Compound & Case & Method & Remark & Lowest single-hop barrier (charge 0, the O-O bond passes to another pair of O) [eV] \\
\hline
a-InGaZnO4 (cooled at 270 K/ps) with interstitial O & site-averaged & HISS & a learned potential made the glass; not checked against measurements; it may sooner change its charge at most sites; a lower hop is often missed & 1.78 \\